First-principles data

| Crystal | Case | Method | Remark | log₁₀ of the uptake selectivity ratio, oxidized W over SiO2, at 150 °C | log₁₀ of the uptake selectivity ratio, oxidized W over SiO2, at 250 °C | log₁₀ of the uptake selectivity ratio, oxidized W over SiO2, at 350 °C |
|---|---|---|---|---|---|---|
| W native oxide (a-WO3 model, OH coverage 4.1 nm⁻²) versus a-SiO2 (OH coverage 4.1 nm⁻²) | initial uptake of (cyclopentadienyl)tris(dimethylamido)hafnium with no inhibitor, precursor partial pressure 10 Pa | transition-state theory on r²SCAN+rVV10 (no better than guessing on published processes) | this method missed its lab check on sticking probabilities; first steps on ideal surfaces, not a film's selectivity; one patch of a glass that a learned potential made; the slab has a lower form; this approach missed its lab check on selectivity; uptake on oxidised W may be too high | 0.0 | 0.0 | 0.0 |